{"formula": "film of TaS₂ (0001) on ScF₃ (100), fit 2", "xc": "r2SCAN+rVV10", "remark": "this method failed a lab check: work of separation", "work of interfacial separation [J/m2]": 0.145}
{"formula": "film of BiOF (001) on LiAlSi (100)", "xc": "r2SCAN+rVV10", "work of interfacial separation [J/m2]": 0.894, "shortest interatomic distance across the interface [Å]": 1.77, "interfacial dipole shift [eV]": -0.368}
{"formula": "film of YP (100) on HoS (100)", "xc": "r2SCAN+rVV10", "work of interfacial separation [J/m2]": 2.06, "shortest interatomic distance across the interface [Å]": 2.76, "CPD [eV]": 1.63}
{"formula": "Pmc21 AlGaN2(100) [wurtzite (11-20)] on P31c Si3N4(10-10)", "xc": "r2SCAN+rVV10", "work of interfacial separation [J/m2]": 2.98, "shortest interatomic distance across the interface [Å]": 1.78, "interfacial dipole shift [eV]": -2.48}